Relaxed structures from a DFT study of interstitial Na at the C core of the 90° Shockley partial in SiC (F-43m)

They can include metastable forms and reference structures, such as a clean host or a free molecule. Learned potentials proposed many of the starting structures, and made any amorphous part.

The defect in the dipole's cell (C288NaSi288, net moment 1 μB), relaxed in r2SCAN:
577
Lattice="15.0888 -15.1411 0.0158 16.9147 15.1411 -0.0209 0 0 12.3218" pbc="T T T"
Si 17.462 -12.285 0.011
C 12.063 -10.41 0.009
Si 13.844 -9.774 0.009
C 8.448 -7.864 0.016
C 13.824 -7.882 0.007
Si 15.607 -7.256 0.006
C 15.638 -5.369 0.006
C 20.923 -5.391 0.007
Si 22.698 -4.806 0.026
Si 6.601 -4.688 0.011
Si 17.42 -4.744 0.005
C 17.517 -2.857 0.004
C 22.747 -2.92 0.028
C 27.849 -2.92 0.009
C 6.524 -2.799 0.006
C 12.191 -2.823 0.001
Si 19.304 -2.252 0
Si 2.875 -2.193 0.011
Si 14.026 -2.2 0.004
C 2.616 -0.307 0.032
C 14.285 -0.317 0.005
Si 0.814 0.322 0.004
Si 6.051 0.361 0.016
C 16.273 2.209 0
C 21.656 2.156 0.004
C 27.293 2.163 0.01
Si 18.068 2.843 0
Si 29.065 2.836 -0.003
Si 12.824 2.895 0.001
C 18.156 4.735 0.001
C 23.559 4.73 0.035
C 12.869 4.762 0.006
Si 14.631 5.375 0.003
Si 19.947 5.365 0.008
Si 25.373 5.362 0.004
C 9.342 7.236 -0.002
C 14.638 7.254 0.006
C 19.968 7.26 0.002
Si 11.105 7.847 0.02
Si 16.401 7.888 0
Si 21.755 7.9 0.008
C 11.082 9.712 0.049
C 16.364 9.775 -0.005
C 21.73 9.798 -0.004
Si 12.829 10.35 0.007
Si 18.128 10.411 -0.008
C 18.03 12.3 -0.015
Si 14.476 12.905 -0.017
Si 10.912 0.497 0.138
Si 23.604 2.852 0.135
Si 24.517 -2.333 0.168
C 25.067 -0.496 0.608
Si 8.814 0.503 1.166
C 26.598 -0.492 1.318
C 9.408 -2.731 1.449
C 13.063 -12.934 1.55
C 14.742 -10.405 1.549
C 20.033 -10.369 1.531
Si 16.509 -9.771 1.548
C 11.132 -7.883 1.546
C 16.491 -7.887 1.546
C 21.777 -7.887 1.539
Si 12.932 -7.251 1.548
Si 18.26 -7.255 1.545
C 12.963 -5.353 1.548
C 18.287 -5.375 1.545
C 7.549 -5.291 1.547
Si 20.06 -4.765 1.548
Si 9.368 -4.656 1.509
Si 14.767 -4.731 1.547
C 20.139 -2.88 1.543
Si 11.335 -2.151 1.527
Si 16.679 -2.21 1.546
C 22.154 -0.406 1.512
C 16.911 -0.322 1.535
Si 18.714 0.308 1.523
Si 30.183 0.313 1.514
C 3.263 2.229 1.533
C 13.646 2.218 1.542
C 18.948 2.197 1.534
C 8.449 2.317 1.466
Si 15.422 2.848 1.543
Si 4.985 2.903 1.516
Si 10.202 2.943 1.525
C 15.497 4.736 1.543
C 20.847 4.717 1.545
C 26.251 4.674 1.537
C 10.222 4.792 1.539
Si 6.699 5.397 1.508
Si 11.991 5.377 1.545
Si 17.275 5.369 1.542
C 17.292 7.261 1.541
Si 13.749 7.87 1.548
Si 19.07 7.896 1.541
C 13.715 9.748 1.549
C 19.041 9.791 1.535
Si 15.464 10.394 1.537
Si 20.82 10.437 1.535
C 15.372 12.281 1.525
Si 17.111 12.931 1.524
C 16.891 14.822 1.519
Si 14.823 -12.293 1.552
Si 11.141 -9.796 1.551
Si 23.548 -7.302 1.552
Si 7.546 -7.219 1.56
C 23.543 -5.454 1.562
Si 25.291 -4.842 1.626
C 3.824 -2.809 1.555
C 14.869 -2.841 1.55
Si 21.913 -2.3 1.562
Si 26.966 -2.332 1.555
Si 5.61 -2.141 1.568
C 5.336 -0.256 1.613
C 11.753 -0.3 1.59
Si 3.483 0.344 1.564
Si 13.496 0.326 1.561
Si 26.292 2.738 1.556
Si 20.775 2.813 1.551
Si 22.649 5.355 1.578
C 11.991 7.241 1.557
C 22.666 7.268 1.551
C 25.261 -2.994 1.714
C 24.399 2.119 1.675
Si 23.909 0.236 1.865
C 9.091 -0.277 2.893
Si 8.6 -2.103 3.021
C 29.281 -0.335 3.011
Si 21.323 0.264 3.036
Si 27.408 0.267 2.967
Si 7.58 2.945 3.015
C 7.582 4.799 3.043
C 15.72 -12.926 3.089
Si 17.469 -12.286 3.093
C 12.054 -10.42 3.088
C 17.398 -10.403 3.087
Si 13.839 -9.779 3.087
Si 19.152 -9.762 3.081
C 8.443 -7.879 3.095
C 13.824 -7.887 3.086
C 19.132 -7.891 3.083
Si 15.608 -7.256 3.086
Si 20.895 -7.279 3.081
Si 10.239 -7.226 3.083
C 15.642 -5.368 3.085
C 20.902 -5.422 3.087
C 10.256 -5.301 3.071
Si 22.668 -4.856 3.095
Si 12.079 -4.703 3.087
Si 17.426 -4.738 3.085
Si 6.652 -4.631 3.093
C 22.674 -3.029 3.094
C 17.527 -2.852 3.082
C 27.848 -2.903 3.102
C 12.16 -2.807 3.097
C 6.644 -2.666 3.092
Si 2.867 -2.195 3.088
Si 14.017 -2.193 3.093
Si 19.313 -2.23 3.082
C 2.625 -0.305 3.087
C 14.287 -0.311 3.115
C 19.533 -0.339 3.062
Si 0.827 0.324 3.071
Si 10.864 0.346 3.092
Si 16.086 0.321 3.094
C 11.015 2.236 3.06
C 16.28 2.211 3.081
C 21.656 2.155 3.099
C 27.252 2.166 3.067
C 5.824 2.351 3.068
Si 18.077 2.843 3.078
Si 29.042 2.823 3.062
Si 12.789 2.852 3.077
C 12.848 4.734 3.084
C 18.159 4.737 3.079
C 23.547 4.69 3.127
Si 25.355 5.337 3.085
Si 9.345 5.394 3.074
Si 14.62 5.362 3.083
Si 19.953 5.365 3.085
C 9.341 7.248 3.083
C 14.63 7.244 3.085
C 19.977 7.27 3.08
Si 11.109 7.844 3.102
Si 16.397 7.883 3.081
Si 21.769 7.916 3.086
C 11.091 9.699 3.129
C 16.36 9.771 3.077
C 21.761 9.837 3.075
Si 12.828 10.356 3.094
Si 18.124 10.409 3.073
C 18.026 12.298 3.064
Si 14.466 12.916 3.056
Si 6.016 0.501 3.215
Si 23.53 2.767 3.196
Si 24.352 -2.351 3.267
C 23.839 -0.512 3.726
Si 8.107 0.509 4.25
C 22.301 -0.507 4.408
C 26.732 -0.379 4.548
C 8.439 2.319 4.55
C 13.044 -12.937 4.621
Si 14.815 -12.299 4.627
C 14.738 -10.409 4.628
C 20.032 -10.365 4.63
Si 11.154 -9.776 4.628
Si 16.507 -9.774 4.627
C 11.14 -7.871 4.622
C 16.489 -7.889 4.626
C 21.779 -7.884 4.622
Si 18.258 -7.256 4.623
Si 23.549 -7.291 4.638
Si 7.544 -7.224 4.635
Si 12.936 -7.246 4.624
C 12.969 -5.353 4.622
C 18.284 -5.378 4.625
C 23.546 -5.436 4.645
C 7.548 -5.297 4.632
Si 20.056 -4.771 4.624
Si 9.364 -4.66 4.622
Si 14.772 -4.73 4.625
C 20.131 -2.896 4.623
C 3.806 -2.827 4.622
C 14.88 -2.844 4.625
C 9.4 -2.734 4.619
Si 21.9 -2.336 4.613
Si 26.959 -2.273 4.632
Si 16.689 -2.207 4.623
Si 5.575 -2.142 4.628
C 16.93 -0.321 4.624
Si 3.421 0.336 4.646
Si 13.428 0.338 4.649
Si 18.727 0.313 4.608
Si 30.157 0.311 4.57
C 3.257 2.229 4.622
C 13.634 2.221 4.622
C 18.946 2.205 4.618
Si 15.418 2.846 4.619
Si 20.768 2.823 4.621
Si 26.343 2.813 4.635
Si 4.981 2.909 4.62
Si 10.196 2.898 4.598
C 15.494 4.735 4.622
C 20.84 4.724 4.626
C 26.281 4.715 4.619
C 10.218 4.764 4.609
Si 6.701 5.397 4.594
Si 11.986 5.367 4.626
Si 17.274 5.367 4.619
Si 22.644 5.352 4.645
C 11.989 7.234 4.638
C 17.29 7.258 4.62
C 22.663 7.267 4.628
Si 13.749 7.865 4.627
Si 19.068 7.891 4.619
C 13.717 9.742 4.627
C 19.036 9.784 4.613
Si 15.463 10.396 4.615
Si 20.814 10.429 4.612
C 15.369 12.287 4.602
Si 17.111 12.933 4.601
C 16.89 14.825 4.584
Si 25.3 -4.83 4.684
C 25.276 -2.974 4.74
Si 11.292 -2.154 4.652
C 5.163 -0.281 4.682
C 11.569 -0.27 4.695
C 24.559 2.145 4.737
Si 24.986 0.261 4.949
C 7.825 -0.283 5.96
Si 21.502 0.257 6.04
Si 8.32 -2.135 6.093
C 19.625 -0.34 6.104
C 29.361 -0.338 6.125
Si 27.57 0.265 6.08
C 21.689 2.158 6.135
C 5.875 2.256 6.144
Si 7.59 2.931 6.102
C 7.581 4.787 6.128
Si 9.347 5.381 6.147
C 18.03 12.3 6.145
Si 14.471 12.908 6.143
C 15.713 -12.926 6.169
Si 17.462 -12.284 6.172
C 12.059 -10.412 6.169
C 17.397 -10.398 6.168
Si 13.842 -9.775 6.169
Si 19.15 -9.744 6.163
C 8.444 -7.875 6.176
C 13.824 -7.882 6.167
C 19.137 -7.872 6.164
Si 15.608 -7.254 6.167
Si 20.906 -7.26 6.162
Si 10.243 -7.235 6.163
C 15.642 -5.366 6.167
C 20.926 -5.386 6.167
C 10.271 -5.325 6.15
Si 22.699 -4.798 6.182
Si 6.6 -4.688 6.17
Si 12.09 -4.713 6.162
Si 17.427 -4.736 6.165
C 22.752 -2.911 6.183
C 27.844 -2.916 6.168
C 6.524 -2.799 6.166
C 12.191 -2.824 6.161
C 17.532 -2.848 6.163
Si 2.875 -2.193 6.171
Si 14.027 -2.199 6.163
Si 19.327 -2.225 6.154
C 2.616 -0.307 6.192
C 14.285 -0.316 6.164
Si 0.814 0.323 6.164
Si 16.079 0.322 6.151
Si 6.052 0.362 6.177
C 16.274 2.211 6.159
C 27.276 2.162 6.161
C 11.071 2.343 6.154
Si 18.071 2.844 6.153
Si 23.54 2.767 6.206
Si 29.053 2.834 6.151
Si 12.823 2.896 6.161
C 18.154 4.736 6.161
C 23.551 4.693 6.184
C 12.868 4.763 6.167
Si 25.356 5.342 6.161
Si 14.63 5.376 6.164
Si 19.947 5.363 6.162
C 9.343 7.235 6.157
C 14.637 7.255 6.166
C 19.967 7.26 6.161
Si 11.106 7.847 6.18
Si 16.401 7.888 6.16
Si 21.753 7.902 6.162
C 11.082 9.713 6.207
C 16.364 9.776 6.156
C 21.729 9.799 6.154
Si 12.828 10.353 6.166
Si 18.128 10.412 6.153
Si 24.518 -2.328 6.331
Si 10.911 0.497 6.299
C 25.052 -0.496 6.767
Si 8.814 0.503 7.327
C 26.59 -0.491 7.477
C 9.408 -2.73 7.609
C 22.165 -0.398 7.636
Si 18.73 0.31 7.648
C 8.449 2.317 7.627
C 13.061 -12.933 7.703
Si 14.822 -12.293 7.709
C 14.742 -10.405 7.708
C 20.032 -10.37 7.691
Si 11.143 -9.794 7.709
Si 16.51 -9.771 7.708
C 11.133 -7.881 7.706
C 16.491 -7.886 7.706
C 21.777 -7.888 7.698
Si 18.26 -7.254 7.705
Si 23.549 -7.305 7.709
Si 7.548 -7.215 7.715
Si 12.933 -7.249 7.708
C 23.545 -5.459 7.715
C 12.965 -5.352 7.708
C 18.288 -5.373 7.705
C 7.55 -5.288 7.706
Si 20.061 -4.762 7.707
Si 9.369 -4.654 7.668
Si 14.768 -4.73 7.706
C 20.142 -2.877 7.703
C 3.824 -2.809 7.715
C 14.872 -2.839 7.708
Si 21.918 -2.296 7.71
Si 26.965 -2.33 7.715
Si 11.336 -2.151 7.687
Si 16.683 -2.208 7.699
Si 5.61 -2.141 7.728
C 16.919 -0.321 7.684
Si 3.483 0.344 7.724
Si 13.496 0.327 7.72
Si 30.181 0.314 7.668
C 3.263 2.228 7.694
C 13.646 2.219 7.702
C 18.952 2.2 7.687
Si 26.295 2.741 7.703
Si 15.422 2.849 7.701
Si 20.778 2.815 7.678
Si 4.985 2.902 7.677
Si 10.201 2.943 7.686
C 15.497 4.737 7.704
C 20.849 4.72 7.7
C 26.253 4.678 7.696
C 10.222 4.792 7.699
Si 6.699 5.397 7.668
Si 11.991 5.377 7.706
Si 17.275 5.369 7.701
Si 22.648 5.366 7.706
C 11.99 7.242 7.717
C 17.292 7.261 7.702
C 22.666 7.274 7.703
Si 13.749 7.87 7.708
Si 19.071 7.896 7.699
C 13.715 9.748 7.708
C 19.041 9.791 7.696
Si 15.464 10.394 7.696
Si 20.82 10.437 7.694
C 15.371 12.281 7.683
Si 17.111 12.931 7.683
C 16.89 14.822 7.678
Si 25.292 -4.845 7.784
C 5.336 -0.256 7.774
C 11.753 -0.299 7.75
C 24.404 2.121 7.791
C 25.262 -2.998 7.875
Si 23.907 0.233 8.022
C 9.091 -0.276 9.054
Si 21.264 0.212 9.123
Si 27.422 0.269 9.115
C 15.718 -12.926 9.248
C 12.059 -10.416 9.248
C 17.397 -10.404 9.247
Si 13.842 -9.778 9.247
Si 19.151 -9.764 9.242
C 13.825 -7.886 9.246
C 19.13 -7.893 9.244
Si 15.608 -7.257 9.246
Si 20.893 -7.284 9.241
Si 10.247 -7.214 9.243
C 15.64 -5.37 9.245
C 20.899 -5.427 9.246
C 10.259 -5.294 9.231
Si 22.669 -4.873 9.247
Si 12.082 -4.699 9.247
Si 17.422 -4.742 9.244
C 22.677 -3.051 9.242
C 17.519 -2.857 9.241
Si 2.867 -2.195 9.249
Si 19.301 -2.244 9.237
Si 8.601 -2.102 9.182
C 19.497 -0.352 9.211
C 2.624 -0.306 9.247
C 29.287 -0.335 9.168
Si 0.826 0.324 9.23
Si 16.09 0.32 9.245
C 11.015 2.236 9.221
C 16.281 2.21 9.239
C 21.639 2.175 9.232
C 27.263 2.17 9.22
C 5.823 2.351 9.229
Si 18.075 2.842 9.23
Si 29.051 2.826 9.217
Si 7.58 2.944 9.176
Si 12.79 2.852 9.238
Si 23.605 2.907 9.246
C 12.849 4.734 9.245
C 18.162 4.736 9.239
C 7.581 4.798 9.203
Si 9.345 5.394 9.235
Si 14.62 5.361 9.243
Si 19.954 5.369 9.238
Si 25.383 5.37 9.241
C 9.34 7.247 9.243
C 14.631 7.244 9.246
C 19.978 7.272 9.239
Si 16.397 7.882 9.241
Si 21.77 7.918 9.243
C 16.36 9.771 9.237
C 21.762 9.837 9.235
Si 18.124 10.409 9.234
C 18.026 12.297 9.224
Si 14.469 12.915 9.215
Si 17.468 -12.286 9.253
C 8.452 -7.86 9.254
Si 6.653 -4.629 9.253
C 27.851 -2.907 9.26
C 12.162 -2.804 9.257
C 6.645 -2.665 9.252
Si 14.018 -2.192 9.251
C 14.289 -0.311 9.273
Si 10.865 0.346 9.252
C 23.563 4.76 9.269
Si 11.108 7.842 9.263
C 11.091 9.697 9.29
Si 12.829 10.353 9.253
Si 24.354 -2.373 9.429
Si 6.015 0.501 9.376
C 23.85 -0.55 9.903
Si 8.107 0.509 10.412
C 22.181 -0.63 10.542
C 26.776 -0.394 10.706
Si 30.162 0.311 10.73
C 8.439 2.319 10.711
C 16.893 14.825 10.744
C 13.046 -12.937 10.782
Si 14.816 -12.299 10.788
C 14.738 -10.41 10.789
C 20.031 -10.366 10.791
Si 11.169 -9.759 10.789
Si 16.506 -9.776 10.788
C 11.148 -7.859 10.783
C 16.486 -7.892 10.787
C 21.778 -7.886 10.782
Si 18.254 -7.263 10.784
Si 23.548 -7.294 10.799
Si 7.548 -7.216 10.797
Si 12.941 -7.241 10.785
C 18.275 -5.388 10.786
C 23.545 -5.439 10.807
C 7.55 -5.292 10.793
C 12.971 -5.349 10.783
Si 20.044 -4.79 10.785
Si 25.301 -4.836 10.846
Si 9.367 -4.656 10.783
Si 14.771 -4.73 10.786
C 20.105 -2.921 10.785
C 3.806 -2.828 10.784
C 14.877 -2.844 10.786
C 9.401 -2.732 10.78
Si 21.876 -2.417 10.769
Si 26.971 -2.29 10.793
Si 11.294 -2.153 10.813
Si 16.683 -2.211 10.782
Si 5.575 -2.142 10.789
C 5.163 -0.282 10.843
C 16.92 -0.324 10.783
Si 3.42 0.336 10.807
Si 13.432 0.338 10.808
Si 18.706 0.31 10.763
Na 22.856 1.25 10.77
C 3.255 2.228 10.783
C 13.635 2.22 10.782
C 18.934 2.202 10.779
Si 15.42 2.845 10.779
Si 20.732 2.847 10.781
Si 26.405 2.847 10.799
Si 4.98 2.908 10.781
Si 10.196 2.898 10.76
C 15.495 4.734 10.783
C 20.842 4.735 10.787
C 26.302 4.744 10.779
C 10.217 4.764 10.77
Si 6.7 5.395 10.755
Si 11.986 5.367 10.787
Si 17.275 5.366 10.78
Si 22.646 5.368 10.809
C 11.988 7.234 10.799
C 17.291 7.257 10.781
C 22.666 7.275 10.79
Si 13.749 7.864 10.788
Si 19.069 7.891 10.78
C 13.717 9.74 10.788
C 19.037 9.784 10.774
Si 15.463 10.395 10.776
Si 20.815 10.427 10.774
C 15.371 12.286 10.762
Si 17.112 12.932 10.762
C 25.281 -2.98 10.902
C 11.572 -0.269 10.856
C 24.657 2.231 10.914
Si 25.082 0.23 11.121
C 7.824 -0.283 12.122
C 15.712 -12.927 12.331
C 17.396 -10.399 12.329
Si 19.149 -9.746 12.324
C 19.136 -7.874 12.325
Si 20.905 -7.264 12.324
Si 10.248 -7.228 12.325
C 10.272 -5.322 12.312
Si 12.091 -4.711 12.324
Si 8.32 -2.135 12.254
C 19.555 -0.365 12.285
C 29.374 -0.34 12.289
Si 21.353 0.183 12.31
Si 16.078 0.321 12.316
Si 27.593 0.266 12.253
C 5.875 2.256 12.305
C 11.071 2.343 12.315
Si 7.59 2.931 12.263
C 7.58 4.787 12.289
Si 9.347 5.381 12.309
